Simulation summary

HSE06 ΔSCF on r2SCAN+rVV10 geometries gives a Y atom (bonded to 6 N and 3 C) of gaseous tris(N,N'-diisopropylformamidinato)yttrium (Y(iPr-fmd)3) (isolated molecule) (remark: its lab check passed, but lacked some of these elements; less sure for a transition metal in a compound) a core-level Y 3d5/2 binding-energy shift (relative to Y bonded to 15 C in gaseous YCp3) of -0.35 eV.
r2SCAN gives a Ga atom (bonded to 5 O; 2.79 Å from the defect) at interstitial H (charge +1; as a hydroxyl; nearest metals Ga at 2.4 Å, Ga at 2.6 Å, Ga at 2.6 Å, Ga at 2.8 Å and Ga at 3.4 Å) in amorphous gallium zinc oxide with an atomic Ga:Zn ratio of 5:1 (remark: such values missed their lab check; a learned potential made the glass; includes a lasting rearrangement of the glass) a quadrupole coupling C_Q of ⁷¹Ga of 17.3 MHz and a field-gradient asymmetry η of 0.10.
r2SCAN with half a core hole gives an O atom (neighbours Ga at 1.91 Å (which has 4 O), Zn at 2.01 Å (4 O), In at 2.26 Å (5 O), In at 2.28 Å (5 O); 2.14 Å from the defect) at an O vacancy (charge +2; the missing O was bonded to 1 In, 1 Ga and 2 Zn; nearest metals Zn at 2.0 Å, Ga at 2.1 Å, In at 2.3 Å, Zn at 2.8 Å and Zn at 3.0 Å) in a-In–Ga–Zn–O with cation ratio In:Ga:Zn = 5:1:6 (1 eV broadening, energy scale calibrated to ZnO's measured peak) (remark: such values missed their lab check; a learned potential made the glass) an onset of the O K-edge absorption (where the cross-section reaches 0.25 Mb) of 531.64 eV, a centroid of the O K-edge absorption (over 528 to 548 eV) of 538.51 eV, a peak energy of the O K-edge absorption (1st of 2 peaks) of 534.4 eV and a peak energy of the O K-edge absorption (2nd of 2 peaks) of 538.7 eV.
HISS predicts that Se on O's site in InGaZnO4 (P2/m) (with its cations ordered, on the O site with 1 Ga + 3 In neighbours at a mean 2.15 Å, net spin 1 μB at charge +3 and 0 μB at charge +2, in a metastable form at charge +2) (remark: it has rearranged away from the named sites; one charge is never the lowest (negative U); an unsure charge correction; one vibration describes it poorly; such values missed their lab check) has a Huang Rhys factor (charge +3, from the geometry of charge +2) of 55, an effective phonon energy (charge +3, along the +3/+2 configuration coordinate) of 16 meV, a Huang Rhys factor (charge +2, from the geometry of charge +3) of 97, an effective phonon energy (charge +2, along the +3/+2 configuration coordinate) of 18 meV and an emission width at 0 K (electron capture at charge +3) of 0.44 eV.
harmonic transition-state theory on RPBE//rev-vdW-DF2 gives the reaction CHCHCHCHCH* + O* → CHCHCHCHC* + OH* on Ru(10-11) a log10 of the forward rate constant in s⁻¹ (200 °C, per site at unit coverages) of 0.6, a log10 of the forward rate constant in s⁻¹ (300 °C, per site at unit coverages) of 2.8, a log10 of the forward rate constant in s⁻¹ (400 °C, per site at unit coverages) of 4.3 and a log10 of the backward rate constant in s⁻¹ (300 °C, per site at unit coverages) of 2.6.
PBE0-D3(BJ)//ωB97X-D3(BJ) gives the gas-phase dissociative ionization e⁻ + SiEtF2 → SiEtF + F⁺ + 2 e⁻ (remark: not checked against measurements) a thermochemical threshold energy at 0 K of 22.66 eV.
rev-vdW-DF2 gives the reaction SiH2OCH(CH2N(CH3)2)(CH3)* → dmap* + SiH2* on Ni/Si-terminated NiSi(010) (axes b < a < c) (dmap: 1-dimethylamino-2-propoxide) (remark: not checked against measurements) a reaction energy (each species adsorbed separately) of -0.68 eV.
PBEsol gives a periodic (110) heterostructure of rutile-structured TiO2 and SiO2 (2 and 2 cation planes in turn, stress-free, space group Pma2, the ideal rutile cell's axes a ≤ b, single domain at 0 K and fixed strain) (remark: the same calculation in r2SCAN+rVV10 missed its lab check; functionals disagree on whether it's polar; the cell is polar, so this may be a frozen ferroelectric's response; undoped rutile TiO2 comes out much too soft) a lowest principal static permittivity of 24.4, a middle principal static permittivity of 43.2 and a highest principal static permittivity of 97.6.
HISS predicts that an O vacancy near the interface of amorphous HfO2 on amorphous InGa3Zn2O8 (0.7 Å into the amorphous InGa3Zn2O8 from interface 2, total charge +1, reaction: H in the O vacancy → the vacancy + H on a nearby anion) (remark: one path at one site in one model; may include a change elsewhere in the stack; the products have a lower arrangement; not checked against measurements) has a reverse barrier of 0.28 eV and a reaction energy (final less initial state) of 1.03 eV.
transition-state theory on r2SCAN+rVV10 predicts that the reaction [C2H3O2]* + Mo(MeCp)(CO)2(NO) → [C2H3O2]Mo(MeCp)(CO)(NO)* + CO (Mo(MeCp)(CO)2(NO) = dicarbonyl(methylcyclopentadienyl)(nitrosyl)molybdenum) at a full inhibitor layer of acetic acid (bound by AcOH + NH2* → C2H3O2* + NH3; 4.3 per nm²) on amorphous Si3N4 with surface densities of 4.3 NH2 and 4.3 NH per nm² (1.16 nm² cell, gas at 10 Pa) (remark: not checked against measurements; an unconfirmed saddle; its edge-sharing tetrahedra may be unusually reactive; one patch of a glass that a learned potential made; the slab has a lower form; with estimated vibrations) has a log10 of the net rate per site in s⁻¹, ignoring competing reactions (150 °C) of -15.5, a log10 of the net rate per site in s⁻¹, ignoring competing reactions (250 °C) of -12.9 and a log10 of the net rate per site in s⁻¹, ignoring competing reactions (350 °C) of -11.1.
PBEsol (partly with r2SCAN force constants) + T-matrix and Boltzmann transport gives P_O in corundum-type Ga2O3 (charge -1, no free-carrier scattering, 1e20 defects/cm³, averaged over directions) (remark: the same calculation in r2SCAN missed its lab check on dopants that give free carriers; the defect's scattering is probably a little low) a lattice thermal conductivity at 300 K (free paths limited by boundaries to 20 nm) of 4.90 W/(m K), a lattice thermal conductivity at 300 K (free paths limited by boundaries to 100 nm) of 7.06 W/(m K) and a lattice thermal conductivity at 300 K (free paths limited by boundaries to 1000 nm) of 10.1 W/(m K).
optB88-vdW//rev-vdW-DF2 gives HCOOH* → CHOH* + O* on Mo(110) precovered with 10.7 O/nm² (1.12 nm² cell) (remark: the same calculation in rev-vdW-DF2 missed its lab check on clean surfaces' barriers; the layer has a lower arrangement that the search missed; the barrier may be far too high, as the path may not begin at the reactant's lowest pose; counts from the reactant's rearranged layer; the top may be too high, as its layer is in a higher form than the reactant's; any barrier to entering the layer is left out) an energy of the transition state relative to the gas-phase reactant of -0.02 eV.
r2SCAN+rVV10 gives the reaction O-H* + Ti(OiPr)4 → O-Ti(OiPr)3* + iPrOH (first ligand exchange) on m-HfO2(-111) surface with mixed hydroxylation, 2.3 bridging and 2.3 terminal OH per nm² (1.31 nm² cell) (remark: this method missed its lab check on barriers) an activation barrier (from the adsorbed state) of 0.73 eV, a transition-state energy (relative to the separated reactants) of -2.67 eV and a reverse barrier (from the adsorbed products) of 0.12 eV.
r2SCAN predicts that fluorine at the Σ9 (221)[1-10] symmetric tilt grain boundary in fcc copper (most stable interstitial site, one solute atom per 0.77 nm²) (remark: this method missed its lab check) has a segregation energy from a substitutional site in bulk Cu (negative if bound) of -0.64 eV.
PBE0-D3(BJ) gives the gas-phase reaction Li(NEtMe) → Li + NEtMe (remark: not checked against measurements) a bond dissociation enthalpy at 298 K of 225.0 kJ/mol and a reaction entropy at 298 K and 1 bar of 125 J/(mol K).
PBEsol on r2SCAN geometries predicts that diffusion of interstitial Cu in Ta (Im-3m) (remark: the same calculation in r2SCAN missed its lab check) has an energy of the highest saddle above the substitutional guest of 3.09 eV.
B2GP-PLYP-D3(BJ)//ωB97X-D3(BJ) predicts that the gas-phase dissociation CuCp(OH) → Cu(OH) + Cp (remark: not checked against measurements; the double hybrid and the other functionals disagree) has a bond dissociation energy at 0 K of 1.41 eV.
r2SCAN with spin–orbit coupling gives Ca3Au (Pnma) (r2SCAN structure, axes c < a < b) a product ρλ of resistivity and mean free path (constant mean free path, along a) of 29.7 ×10⁻¹⁶ Ω m², a product ρλ of resistivity and mean free path (constant mean free path, along b) of 23.5 ×10⁻¹⁶ Ω m², a product ρλ of resistivity and mean free path (constant mean free path, along c) of 26.8 ×10⁻¹⁶ Ω m² and a product ρλ of resistivity and mean free path (constant mean free path, from the conductivity's mean over directions) of 26.4 ×10⁻¹⁶ Ω m².
r2SCAN+rVV10 gives one Co atom on free-standing graphene with a divacancy whose 4 rim atoms each carry one H (at the transition state for passing through) a deformation energy of the sheet of 3.11 eV.
B3LYP-D4/C-PCM with 12 explicit outer waters gives [Au(C2H7NO)(H2O)]⁺ dissolved in water (linear, singlet, ligand bound by 1 amine N, protonated at alcohol O; ligand, in any protonation state: ethanolamine) a mean bond length from Au to the ligand's amine N of 2.048 Å, a mean bond length from Au to water of 2.070 Å, a number of hydrogen bonds donated to the outer waters of 4 and a number of hydrogen bonds accepted from the outer waters of 2.
RPBE//rev-vdW-DF2 gives CH2CHCHC/TiN(100) with mixed N/Ti termination (remark: the same calculation in rev-vdW-DF2 missed its lab check) a formation energy (against CH4(g) and H2(g)) of 6.75 eV.
r2SCAN gives an extra Al atom in amorphous SiO2 of low density (charge +2, mean over cells' lowest sites) (remark: the glass is a bond-switching model; charge or spin leaves the guest in some cells) a Bader charge of Al of 2.60 e and a net spin moment of 1 μB.
optB88-vdW//rev-vdW-DF2 predicts that CH3CH(CH3)C(CH3)CH3 adsorbed on Al-terminated RuAl(100) (remark: the same calculation in rev-vdW-DF2 missed its lab check) has a formation energy (against CH4(g) and H2(g)) of 3.07 eV.
r2SCAN gives the C_i-Sc_Si associate in 4H-SiC (4H polytype, charge -1, Cs symmetry, local vibrational mode: the 3rd highest of 3, mostly of atoms other than the defect's C, in a phonon gap) (remark: its lab check passed, but had no case like this) a harmonic wavenumber of 669 cm-1 and a harmonic wavenumber (¹³C in place of ¹²C at the defect's C) of 668 cm-1.